DFT results

Ir(111) surface with a 1/4 ML (2×2) oxygen overlayer in fcc hollow sites, C atom (bonded to 2 H and 2 C; one of 2 alike) of intact adsorbed (1,3-cyclohexadiene)(methylcyclopentadienyl)iridium, adsorbed at an areal density of 0.98/nm² by r2SCAN ΔSCF on r2SCAN+rVV10 geometries (remark: not checked against measurements; partly dissociated, with a bond stretched by over 18%; a bond of the surface opens) => core-level C 1s binding-energy shift (relative to C bonded to 2 H and 2 C in gaseous Ir(MeCp)(chd), after adding the adsorbate-free surface's work function) 0.76 eV, initial-state part of the C 1s shift (relative to C bonded to 2 H and 2 C in gaseous Ir(MeCp)(chd), after adding the adsorbate-free surface's work function) 2.34 eV
a-Ga$_2$O$_3$, O atom (bonded to 3 Ga; 3.96 Å from the defect) at an O vacancy (charge +2; the missing O was bonded to 3 Ga; nearest metals Ga at 1.6 Å, Ga at 2.1 Å, Ga at 2.2 Å, Ga at 3.1 Å and Ga at 3.3 Å) by HSE06 on r2SCAN geometries (remark: such values missed their lab check; a learned potential made the glass; includes a lasting rearrangement of the glass) => quadrupole coupling C_Q of ¹⁷O -5.69 MHz
O vacancy near the amorphous SiO$_2$/β-Ga$_2$O$_3$(-201) interface, 1.0 Å into the β-Ga2O3 from interface 1, total charge +2, reaction: H in the O vacancy + H on a nearby anion → the vacancy + H2 by HISS (remark: one path at one site in one model; not checked against measurements) => forward barrier 1.70 eV, reverse barrier 1.48 eV, reaction energy (final less initial state) 0.22 eV
aqueous-phase oxidation of the Si-Si bond of SiH$_3$-SiH$_3$ (Si cluster model) by HO$_2$⁻, reactants plus 4 explicit H2O, etchant conc. 1 M, multistep oxidative route by PBE0-D3(BJ)/SMD//B3LYP-D4 (remark: this method missed its lab check) => Gibbs energy barrier at 25 °C (largest rise from the reactants or any minimum reached first) 51.1 kJ/mol, log10 of the Eyring rate per bond in s⁻¹ (25 °C, 1 mol/L of etchant) 3.8
Cl loss from SiH$_2$Cl$_2$* to give SiH$_2$Cl* and Cl* on the Si-terminated (10-12) facet of NbSi$_2$ already carrying 16.3 F adatoms per nm², lateral cell area: 1.53 nm² by optB88-vdW//rev-vdW-DF2 (remark: the same calculation in rev-vdW-DF2 missed its lab check on clean surfaces' barriers; the layer has a lower arrangement that the search missed; the barrier may be far too high, as the path may not begin at the reactant's lowest pose; the surface itself rearranges; counts from the reactant's rearranged layer; the top may be too high, as its layer is in a higher form than the reactant's; may include a further rebuilding of the surface; it binds differently on the clean surface) => energy of the transition state less that on the clean surface, both relative to the gas 5.41 eV
B$_2$H$_6$ adsorbate on a hydroxylated In$_2$O$_3$(111) surface (bixbyite structure) with a bridging OH coverage of 3.4 per nm², molecular adsorption, coverage 0.56 nm⁻² by r2SCAN+rVV10 (remark: at best metastable, as a reacted form is lower in r2SCAN+rVV10) => net Bader charge on the adsorbate 0.00 e, vacuum level shift on adsorption -0.04 eV
zinc oxide, Pt$_{Zn}$ center, lowest formation energy configuration for each q by HSE (remark: the spin is unsure; not checked against measurements) => transition level above the valence band top at a hydrostatic volume change of -1.5% (+2/+1) 0.672 eV, transition level above the valence band top at a hydrostatic volume change of +1.5% (+2/+1) 0.779 eV, transition level above the valence band top at -2% biaxial strain in the (001) plane (+2/+1) 0.678 eV, transition level above the valence band top at +2% biaxial strain in the (001) plane (+2/+1) 0.794 eV, transition level above the valence band top at -1% strain under uniaxial stress along [100] in the most favourable orientation (+2/+1) 0.670 eV, transition level above the valence band top at +1% strain under uniaxial stress along [100] in the most favourable orientation (+2/+1) 0.658 eV
amorphous In-Ga-Zn oxide (In:Ga:Zn = 1:3:2), Zn atom (bonded to 4 O at 1.93 to 2.03 Å), defect-free, quenched sample 8 by LAK on r2SCAN geometries (remark: such values missed their lab check; a learned potential made the glass) => quadrupole coupling C_Q of ⁶⁷Zn 14.6 MHz
beta-silicon nitride [P6$_3$/m], Al$_{Si}$–Si$_{N}$ complex, N site with 3 Si ligands, mean bond length 1.73 Å, net spin moment 0 μB when the charge is +2 and 1 μB when it is +1 by HSE (remark: it has rearranged away from the named sites; one charge is never the lowest (negative U); such values missed their lab check) => emission width at 0 K (electron capture at charge +2) 0.52 eV
polar orthorhombic Hf$_{0.5}$Zr$_{0.5}$O$_2$ with Ce substituting for 12.5% of the cations, film orientation (111), biaxial strain -2%, one Hf$_{14}$Zr$_{14}$Ce$_4$O$_{64}$ SQS, switching path: uniform, via tetragonal by r2SCAN+rVV10 (remark: this method missed its lab check; real films switch at far lower fields) => intrinsic coercive field from the path's steepest slope (forward) 7.0 MV/cm, intrinsic coercive field from the path's steepest slope (backward) 7.7 MV/cm
hydroxylated (0001) slab of hexagonal La$_2$O$_3$ bearing 10.0 OH per square nanometer of surface, reaction OH* + H2O2 → OOH* + H2O (surface group's replacement), lateral cell area of 1.20 nm² by r2SCAN+rVV10 => Bader charge of the reacting H atom at the transition state 0.62 e
the reaction N2H4* → NH2NH* + H* on Rh(111) precovered with 2.5 Me-amd per nm², 1.57 nm² cell, Me-amd: N,N'-dimethylacetamidinate by r2SCAN+rVV10//rev-vdW-DF2 (remark: the same calculation in rev-vdW-DF2 missed its lab check on clean surfaces' barriers; the slab's lower magnetic state isn't used; the clean surface's cell may differ in width) => energy of the transition state less that on the clean surface, both relative to the gas 0.20 eV
AlN(10-10) with one OH on each surface Al atom and one H on each surface N atom, surface O atom (bonded to 2 H and Al; donating an H bond to F, donating an H bond to O; 0.1 Å above the adsorbate-free surface's top heavy atom) beside intact adsorbed WF6, adsorbed at an areal density of 1.08/nm² by HSE06 ΔSCF on r2SCAN+rVV10 geometries (remark: its lab check passed, but had no case like this; the surface is metastable, as it has a lower form; partly dissociated, with a bond stretched by over 18%; at best metastable, as a reacted form is lower; a bond of the surface opens) => core-level O 1s binding energy (from the vacuum level of the adsorbate-free surface, calibrated to one measured line) 538.71 eV
gas-phase reaction of Pt(CH$_3$)$_2$(CO)$_2$ with N$_2$H$_4$ giving the oxidative-addition product Pt(CH$_3$)$_2$(NH$_2$)$_2$(CO)$_2$ by r2SCAN-D4//ωB97X-D3(BJ) (remark: the same calculation in ωB97M-V missed its lab check on transition metals' reaction enthalpies) => reaction enthalpy at 298 K 33.1 kJ/mol
amorphous ternary oxide containing gallium and zinc in a mole ratio of 1 to 1, Zn atom (bonded to 4 O; 3.62 Å from the defect) at an O vacancy holding one H (charge +1; as H on metal; the missing O was bonded to 2 Ga and 1 Zn; nearest metals Zn at 1.9 Å, Ga at 2.0 Å, Ga at 3.1 Å, Zn at 3.3 Å and Zn at 3.5 Å) by LAK on r2SCAN geometries (remark: such values missed their lab check; a learned potential made the glass) => quadrupole coupling C_Q of ⁶⁷Zn -14.7 MHz
the reaction CpH* → (Cp)* + H* on Ni-terminated δ-Ni2Si(100) (axes b < a < c) precovered with 15.3 Si per nm², 1.05 nm² cell by harmonic transition-state theory on r2SCAN+rVV10//rev-vdW-DF2 (remark: the same calculation in rev-vdW-DF2 missed its lab check on clean surfaces' barriers) => log10 of the forward rate constant in s⁻¹ (200 °C) 1.5, log10 of the forward rate constant in s⁻¹ (300 °C) 3.7, log10 of the forward rate constant in s⁻¹ (400 °C) 5.3, log10 of the reaction probability per collision from the gas (300 °C) -1.7
Ta$_4$N$_3$ [I4/mmm], migration of the Nb interstitial, defect rock salt, vacancies ordered by PBEsol on r2SCAN geometries (remark: not checked against measurements) => migration barrier (within the (001) plane) 2.20 eV, migration barrier (in all three dimensions) 3.04 eV, solution energy at the highest saddle (against bulk Nb) 10.95 eV
gas-phase dissociative ionization e⁻ + Hf(OMe)4(NMe3) → Hf(OMe)4 + NMe3⁺ + 2 e⁻ by ωB97M-V//ωB97X-D3(BJ) (remark: not checked against measurements) => thermochemical threshold energy at 0 K 8.53 eV
polar orthorhombic (Pca21) Hf0.5Zr0.5O2 with Ba on 6.25% of the cation sites and W on 6.25% of the cation sites, stress-free, one quasi-random Hf14Zr14Ba2W2O64 cell by r2SCAN+rVV10 (remark: not checked against measurements; uncertain, as one strain is very soft) => Hill bulk modulus 154 GPa, Hill shear modulus 82 GPa
4H-SiC [P63mc], Ti on Si's site next to interstitial O, 4H polytype, charge +1, spin 1/2, on the quasi-cubic site of Si, about Cs symmetry, nucleus: Si with 1 O at 1.69 Å and 3 C at 1.83 to 1.86 Å, 2.67 Å from the atom with the most spin by r2SCAN on HSE06 geometries (remark: the isotropic part lacks core polarization) => isotropic ²⁹Si hyperfine coupling a -22.5 MHz, axial ²⁹Si hyperfine coupling b (A∥ = a + 2b) -3.81 MHz
the aqueous oxidation of the Si-Ge bond of SiH2(GeH3)-GeH3 (a cluster model of SiGe) by HO2⁻, 4 further explicit waters, etchant at 1 mol/L, multistep oxidation by PBE0-D3(BJ)/SMD//B3LYP-D4 (remark: this method missed its lab check; ωB97M-V's barriers for Ge and SiGe are far above those from measured etch rates) => Gibbs energy barrier at 25 °C (largest rise from the reactants or any minimum reached first) 43.6 kJ/mol, log10 of the Eyring rate per bond in s⁻¹ (25 °C, 1 mol/L of etchant) 5.2
hydroxylated α-Al$_2$O$_3$(0001) slab bearing 15.3 bridging OH per square nanometer of surface, band of the symmetric C-H stretch of CH3 bonded to Si (3 modes per cell) at the reacting site before the step O-SiMe3* + Al2Me6 → O-Al2Me5* + SiMe4 (earlier: SiMe3(NMe2) binds at O-H and loses NMe2 as HNMe2), A$_{cell}$ = 1.4 nm² by rev-vdW-DF2 (remark: not checked against measurements) => infrared intensity (per cell, field normal to the surface) 2.0 km/mol
Ti migration along the coincidence-lattice interface of Ir(111) with Si-terminated 3C-SiC(111), 4:3 coincidence cell, rotation angle 30°, SiC strained by 1.9% and 1.9% by r²SCAN (remark: this method missed its lab check; an idealized interface) => segregation energy from its most stable site in bulk Ir (negative if bound) -0.19 eV
clean Pd(111) surface, surface Pd atom (bonded to 9 Pd, and to W of the adsorbate; 0.1 Å above the adsorbate-free surface's top heavy atom; one of 2 alike) beside the adsorbed product of the step WCl5 → WCl4* + Cl*, adsorbed at an areal density of 0.95/nm² by PBEsol ΔSCF on r2SCAN+rVV10 geometries (remark: its lab check passed, but had no case like this; the product may have lower forms) => core-level Pd 3d5/2 binding energy (from the Fermi level, calibrated to one measured line) 334.98 eV, core-level Pd 3d5/2 binding-energy shift (relative to the substrate's own line) -0.10 eV